BaCu3O4 (Cmmm) | r2SCAN+rVV10 | maximum local moment m_max 0.57 μB | volume magnetization μ_0M 0.00 T
monoclinic MoCrNa2O4 (P2/m, no. 10) | r2SCAN+U | maximum local moment m_max 2.47 μB | volume magnetization μ_0M 0.00 T | E(lowest non-FM order) − E(FM) -86 meV per magnetic atom
monoclinic Ta3UYbGe4 (P2_1, no. 4) | r²SCAN | maximum local moment m_max 2.10 μB | volume magnetization μ_0M 0.00 T | magnitude of the spin polarisation P at the Fermi energy 0.0 % | E(lowest non-FM order) − E(FM) -12 meV per magnetic atom
Ta4Fe5Si3 (Amm2) | PBE | maximum local moment m_max 1.57 μB | volume magnetization μ_0M 0.17 T | magnitude of the spin polarisation P at the Fermi energy 18 % | E(lowest non-FM order) − E(FM) -13 meV per magnetic atom
monoclinic MnMgLiTe3 (Cm, no. 8) | r²SCAN | maximum local moment m_max 4.10 μB | volume magnetization μ_0M 0.25 T | magnitude of the spin polarisation P at the Fermi energy 100 % | E(lowest non-FM order) − E(FM) 39 meV per magnetic atom
tetragonal Ni2Rb7F11 (I4/mmm, no. 139) | r2SCAN+U | maximum local moment m_max 1.74 μB | volume magnetization μ_0M 0.00 T | E(lowest non-FM order) − E(FM) -46 meV per magnetic atom
orthorhombic MnCr2N (C222_1, no. 20) | r²SCAN | maximum local moment m_max 3.11 μB | volume magnetization μ_0M 0.00 T | magnitude of the spin polarisation P at the Fermi energy 0.0 % | E(lowest non-FM order) − E(FM) -193 meV per magnetic atom
triclinic Mn2Cs8S9 (P1, no. 1) | r²SCAN | maximum local moment m_max 4.10 μB | volume magnetization μ_0M 0.00 T | E(lowest non-FM order) − E(FM) -144 meV per magnetic atom
tetragonal MnLa3PO3Te (P4/nmm, no. 129) | r²SCAN | maximum local moment m_max 3.76 μB | volume magnetization μ_0M 0.00 T | E(lowest non-FM order) − E(FM) -523 meV per magnetic atom
ZnCoGeS4 (I-42m) | r²SCAN | maximum local moment m_max 2.22 μB | volume magnetization μ_0M 0.00 T | E(lowest non-FM order) − E(FM) -120 meV per magnetic atom
rhombohedral BiCaF6 (R-3, no. 148) | r²SCAN | maximum local moment m_max 0.15 μB
Ac2NiO4 (Immm) | r2SCAN+U+rVV10 | maximum local moment m_max 1.61 μB | volume magnetization μ_0M 0.00 T | E(lowest non-FM order) − E(FM) -108 meV per magnetic atom
tetragonal PaB4H16 (I-42m, no. 121) | r2SCAN+rVV10 (remark: the magnetic order is undecided) | maximum local moment m_max 0.81 μB | volume magnetization μ_0M 0.08 T | magnitude of the spin polarisation P at the Fermi energy 100 %
orthorhombic CoNiKF6 (Pmmm, no. 47) | r2SCAN+U | maximum local moment m_max 3.11 μB | volume magnetization μ_0M 0.00 T | E(lowest non-FM order) − E(FM) -136 meV per magnetic atom
monoclinic MnCuAg2O4 (P2/m, no. 10) | r2SCAN+U | maximum local moment m_max 2.69 μB | volume magnetization μ_0M 0.24 T | E(lowest non-FM order) − E(FM) -48 meV per magnetic atom
Cs2KPdF6 (I4/mmm) | r²SCAN | maximum local moment m_max 0.61 μB | volume magnetization μ_0M 0.00 T | E(lowest non-FM order) − E(FM) -1 meV per magnetic atom
LaMnRhSi2 (I-4m2) | r²SCAN | maximum local moment m_max 3.39 μB | volume magnetization μ_0M 0.00 T | magnitude of the spin polarisation P at the Fermi energy 0.0 % | E(lowest non-FM order) − E(FM) -64 meV per magnetic atom
rhombohedral MnBO3 (R-3, no. 148) | PBE | maximum local moment m_max 3.99 μB | volume magnetization μ_0M 0.26 T | E(lowest non-FM order) − E(FM) -36 meV per magnetic atom
monoclinic IrZnLi4O6 (C2, no. 5) | HSE06 | maximum local moment m_max 1.26 μB | volume magnetization μ_0M 0.00 T | E(lowest non-FM order) − E(FM) -22 meV per magnetic atom
tetragonal IrFe2 (I4_1/amd, no. 141) | r²SCAN | maximum local moment m_max 3.12 μB | volume magnetization μ_0M 0.00 T | magnitude of the spin polarisation P at the Fermi energy 0.0 % | E(lowest non-FM order) − E(FM) -37 meV per magnetic atom
monoclinic Ni5O8 (C2/c, no. 15) | r2SCAN+U | maximum local moment m_max 1.48 μB | volume magnetization μ_0M 0.36 T | magnitude of the spin polarisation P at the Fermi energy 100 % | E(lowest non-FM order) − E(FM) 12 meV per magnetic atom
Li2FeCrS4 (P2/m) | r²SCAN | maximum local moment m_max 3.80 μB | volume magnetization μ_0M 0.00 T
hexagonal WLiRb2Br6 (P-6m2, no. 187) | r²SCAN | maximum local moment m_max 1.30 μB | volume magnetization μ_0M 0.00 T | E(lowest non-FM order) − E(FM) -177 meV per magnetic atom
hexagonal CrLa3N3 (P6_3/m, no. 176) | r²SCAN | maximum local moment m_max 1.05 μB | volume magnetization μ_0M 0.00 T | magnitude of the spin polarisation P at the Fermi energy 0.0 % | E(lowest non-FM order) − E(FM) -38 meV per magnetic atom
monoclinic U2Ce3O10 (C2/m, no. 12) | r2SCAN+U | maximum local moment m_max 1.01 μB | volume magnetization μ_0M 0.23 T | magnitude of the spin polarisation P at the Fermi energy 100 % | E(lowest non-FM order) − E(FM) 6 meV per magnetic atom
tetragonal Ti2CaO4 (I4_122, no. 98) | r²SCAN (remark: the magnetic order is undecided) | maximum local moment m_max 0.59 μB | volume magnetization μ_0M 0.00 T
triclinic Cu2B2O5 (P-1, no. 2) | r²SCAN | maximum local moment m_max 0.70 μB | volume magnetization μ_0M 0.00 T | E(lowest non-FM order) − E(FM) -13 meV per magnetic atom
orthorhombic Ni2Co2MnTh (Cmmm, no. 65) | r²SCAN | maximum local moment m_max 3.36 μB | volume magnetization μ_0M 0.88 T | magnitude of the spin polarisation P at the Fermi energy 50 % | E(lowest non-FM order) − E(FM) 13.5 meV per magnetic atom
Sr2FeRhO6 (P4/mmm) | r²SCAN | maximum local moment m_max 3.29 μB | volume magnetization μ_0M 0.56 T | magnitude of the spin polarisation P at the Fermi energy 46 % | E(lowest non-FM order) − E(FM) 35 meV per magnetic atom
rhombohedral Mn3B2O6 (R32, no. 155) | r2SCAN+U | maximum local moment m_max 4.28 μB | volume magnetization μ_0M 0.00 T | E(lowest non-FM order) − E(FM) -82 meV per magnetic atom
rhombohedral IrNiMg2O6 (R3, no. 146) | r²SCAN | maximum local moment m_max 1.30 μB | volume magnetization μ_0M 0.12 T
Na3MnO4 (Pmn21) | r²SCAN (remark: the magnetic order is undecided) | maximum local moment m_max 1.47 μB | volume magnetization μ_0M 0.20 T | E(lowest non-FM order) − E(FM) 0.0 meV per magnetic atom